Formula; Space group; Theory; Bulk modulus K [GPa]
Rb₂InBiCl₆; #146; SevenNet-l3i5 (machine-learned potential); 15
Li₂HgSiSe₄; #82; DFT (PBEsol); 35